Simulation summary

Crystal, Symmetry, System, observed, Theory, Remark, Result
orthorhombic ordered Ga0.75Al0.25As, "Pmm2, orthorhombic", -, "Ga0.75Al0.25As (alloy, F-43m): band gap 1.81 eV (film, 300 K, direct, reflectivity)", DFT-LDA, -, computed lowest direct band-gap energy E_dir 0.637 eV
monoclinic CoV2S6, "C2/m, monoclinic", cell parameters taken from MnV2S6, -, rev-vdW-DF2, -, magnetic moment 0.06 μB/atom
tetragonal SrRu2P2, "I4/mmm, tetragonal", -, -, HSE06 hybrid DFT, -, density of electronic states g(E) within roughly 0.2 eV on either side of the Fermi level 0.232 states/eV per atom
orthorhombic HfRhPdCu, "Pmmm, orthorhombic", -, -, PET-OMat-S (machine-learned potential), -, lowest Γ-point phonon frequency excluding acoustic modes (imaginary reported as negative) 118.2 cm-1
monoclinic ordered Na0.75Li0.25Cl0.5I0.5, "C2, monoclinic", -, -, r2SCAN meta-GGA, doubtful, harmonic mean of the directional hole effective masses 5.009 m₀
Zr3SSe5, P3m1, at 4 GPa, -, rVV10, -, lowest Γ-point phonon frequency excluding acoustic modes (imaginary reported as negative) 32.22 cm-1
cubic LiHfPtAl, "F-43m, cubic", -, -, B1WC, -, computed electronic band gap 2.09 eV
monoclinic HfSn2S4Se2, "Cm, monoclinic", +1.2% equibiaxial strain in (001), -, DFT-LDA, -, computed electronic band gap 0.25 eV
trigonal CrTiSi3C5, "P3m1, trigonal", -, -, r2SCANh, -, computed electronic band gap 0.75 eV
orthorhombic Rb3K3OSe2, "Fmm2, orthorhombic", cell parameters taken from Rb3K3OTe2, -, HSE06 hybrid DFT, -, computed electronic band gap 1.79 eV
cubic Co7Ag, "Fm-3m, cubic", -, -, EAM (force field), -, bulk modulus B_0 159 GPa
rhombohedral ordered Mg0.8Zn0.2S0.4Te0.6, "R3m, rhombohedral", -, -, r2SCAN meta-GGA, -, lowest Γ-point phonon frequency excluding acoustic modes (imaginary reported as negative) 30.27 cm-1
ScTiNO2, I212121, -, -, HISS, without LO-TO splitting, highest-frequency Γ mode without LO–TO splitting 931 cm-1
TiTa2SiC4, P3m1, -, -, BEEF-vdW, -, formation energy -0.07 eV/atom
monoclinic ordered In0.25Al0.25Ga0.5Te0.25Se0.75, "Cm, monoclinic", -0.8% equibiaxial strain in (100), -, DFT-LDA, -, volume per atom 26.3 Å^3/atom
cubic HfZn7, "Fm-3m, cubic", -, -, PET-OMat-S (machine-learned potential), -, G_VRH 22.00 GPa; Young's modulus E in the Hill approximation 60.15 GPa; C11 86.78 GPa; C12 69.81 GPa; C44 40.74 GPa; Poisson's ratio (Hill) 0.367
Rb2PdF2Br2, Pmm2, on the lattice of Rb2PdF2Cl2, -, TM, -, computed electronic band gap 1.18 eV
rhombohedral Ti2HfMo2, "R-3m, rhombohedral", cell parameters taken from Ti2TaMo2, -, r2SCAN meta-GGA, -, room-temperature resistivity 51.0 micro-ohm cm
orthorhombic TiWRu2, "Cmcm, orthorhombic", -, -, DFT (PBEsol), without LO-TO splitting, highest-frequency Γ mode without LO–TO splitting 289 cm-1
LaGaOSe2, Pbcm, -, -, r2SCAN+D3(BJ)-ATM, -, formation energy -2.06 eV/atom
monoclinic CaInLiS3, "C2/m, monoclinic", -, -, AM05, -, computed lowest direct band-gap energy E_dir 1.588 eV
rhombohedral BaSrAsBr, "R3m, rhombohedral", -, -, r2SCAN meta-GGA, -, density 4.351 g/cm^3; average nearest-neighbor distance ⟨d_NN⟩ 3.189 Å; a-axis length 4.583 Å; unit-cell edge length c 23.90 Å; As-site bond length averaged over the 6 nearest neighbours 3.138 Å
monoclinic LiVSe3, "Cm, monoclinic", -, -, PBEsol+U, doubtful, mean electronic dielectric constant ε_∞ 7.530; static refractive index n(0) averaged over directions 2.744
trigonal HfMo2Si2C5, "P3m1, trigonal", -, -, HSE06 hybrid DFT, -, formation energy 0.18 eV/atom